crystal, theory, remark, shortest distance to an Mo atom at the transition state of the lowest-barrier hop [Å], "transition-state height above the clean surface's topmost atom, for the lowest-barrier hop [Å]", atoms-in-molecules (AIM) charge at the saddle point of the minimum-barrier hop [e], adatom spin moment magnitude (Hirshfeld) at the lowest-barrier hopping saddle point [μ_B]
single Mo adatom on Mo(110) with a 3:1 Mo:Cr mixed surface layer, GGA-PBEsol, the added element's arrangement is assumed, 2.30, 1.80, -0.06, 0.01